Computed values

Task: estimate the r2SCAN meta-GGA result for a (10-10) slab of hexagonal Zr3Cu4Si2 in P-62m (ZrCu2-terminated, with Cu beneath and, on the other side, Cu-terminated, with Si beneath).
Answer: mean surface excess energy per unit area 2.16 J/m² and mean direction-averaged surface stress (tensile positive) 1.2 N/m

Q: What does r2SCAN+rVV10 give for a (010) slab of orthorhombic LaY3As4 in Cmmm (LaYAs2-terminated, with Y2As2 beneath and, on the other side, Y2As2-terminated, with LaYAs2 beneath)?
A: The mean surface excess energy per unit area is 0.86 J/m² and the mean direction-averaged surface stress (tensile positive) is 1.3 N/m.